InSb-I, [110] axis strained uniaxially by -1% by PET-OMAD-S+D3(BJ) (machine-learned potential) → lowest zone-center optical phonon frequency (negative if imaginary) 184.1 cm⁻¹, average κ_L at room temperature 12.66 W/(m K), κ_l,avg (300 K, no isotope scattering) 12.74 W/(m K); vs measured: unstrained InSb (F-43m): thermal conductivity = 0.17 W/(cm K) (273 K)
PtPbF6 (#148), at the lattice parameters of PdPbF6 by GGA-PBEsol → lowest zone-center optical phonon frequency (negative if imaginary) 85.92 cm⁻¹, mean high-frequency relative permittivity 3.250, polarization-averaged long-wavelength refractive index 1.803
CaTc2O8 (P-3m1) by rVV10 → lowest zone-center optical phonon frequency (negative if imaginary) 62.17 cm⁻¹
InPtAl5 (#123) by MACE-MPA-0 (machine-learned potential) → lowest zone-center optical phonon frequency (negative if imaginary) 56.23 cm⁻¹